When P substituting for N (next to 4 Hf, 1 Mo and 1 Ti) in Hf2TiMoN2 in Amm2 (1 in 8) is calculated with MS-PBEl (remark: doubtful: it includes the strain energy of another functional's geometry), the substitution energy E_sub is 2.82 eV.
We ran PET-OMAD-S (machine-learned potential) on rhombohedral Cd₄HgSTe₄(11-20) in R3m, #160 (4.5 Å thick film) and found that its surface formation energy is 0.19 J m-2.
When Cu substituting for Au in SrMgAu2Ge2 in C2/m (1 in 8) is calculated with r²SCAN (remark: doubtful), the substitution energy E_sub is 0.57 eV.
When an atomically thin sheet of monoclinic HfZr₄Se₁₀ in C2/m, #12 (number of layers: 1) is calculated with HSE06+D3, the energy of cleavage is 0.25 J m-2.
When rhombohedral AgCuNiSn(10-10) in R-3m, #166 (6.3 Å thick film) is calculated with LDA, the vacuum work function is 4.65 eV.
When the Mn_Mo defect (site 3 of 3) in orthorhombic Mo₃Rh₅ in Amm2, #38 (on 1 of 12 sublattice sites) is calculated with GGA-PBEsol, the substitution energy E_sub is 0.45 eV.
We ran HSE12s+SOC on monoclinic In₂AlSb₃(010) in Cm, #8 (11.5 Å thick film) and found that its DOS within ~0.2 eV of E_F is 0.370 states/eV per atom.
We ran AM05 on Sb substituting for Si in Sc2Rh5B2Si in P4/mbm (1 in 4) (remark: doubtful: it includes the strain energy of another functional's geometry) and found that its substitution energy E_sub is 1.44 eV.